{"compound": "diamond cubic Si", "space_group": "Fd-3m", "system": "Au on Si's site next to interstitial Cr, charge -1, spin 2, about Cs symmetry, nucleus: Si with 3 Si at 2.34 to 2.36 Å, 1 Au at 2.48 Å and 1 Cr at 2.68 Å, 2.68 Å from the atom with the most spin, mean of 2 alike", "method": "HSE", "remark": "sensitive to the k-mesh; the isotropic part lacks core polarization", "isotropic ²⁹Si hyperfine coupling a [MHz]": 33.7, "axial ²⁹Si hyperfine coupling b (A∥ = a + 2b) [MHz]": 3.94}